Computed values

HLE17 predicts that a potassium bismuth sulfide(10-10) slab (P-3m1, no. 164) (10.5 Å thin film) has an ionisation energy of 6.11 eV.

HSE06 hybrid DFT predicts that a calcium metagermanate perovskite(001) slab (Pnma, no. 62) (5.3 Å thin film) has an ionisation energy of 6.12 eV.

optPBE-vdW predicts that the (11-20) surface of MgZn2SSe2 (P3m1) (8.0 Å film) has an ionisation energy of 6.09 eV.

HSE06+D3(BJ) predicts that a 2D form of Mn2CoO6 (manganese cobalt oxide) (C2/m, no. 12) (1 layer thick) (remark: not the ground state) has an ionisation energy of 9.65 eV.

HSE06 hybrid DFT predicts that a scheelite calcium tungstate(101) slab (9.5 Å thin film) has an ionisation energy of 7.22 eV.

vdW-DF-cx predicts that a 2D form of Bi2 In2 Sb2 Te9 has an ionisation energy of 5.13 eV.

HSE06 hybrid DFT predicts that an In5 N4 P1(11-20) slab (R3m, no. 160) (3.6 Å thin film) has an ionisation energy of 5.92 eV.

r2SCAN meta-GGA gives the (11-20) surface of CsBrF6 (R-3m) (5.8 Å film) an ionisation energy of 8.27 eV.